Simulation summary

HSEsol gives ZnCd3O4 [Pmn2_1, orthorhombic] a formation enthalpy of -1.17 eV per atom.